First-principles data

With r2SCAN+U+rVV10, we obtain for MoOBr2 (P42/mcm) a largest site-resolved magnetic moment of 1.50 Bohr magnetons, a net magnetization of 0.00 T and an energy by which FM order is favored over the best competing order of -2 meV per magnetic atom.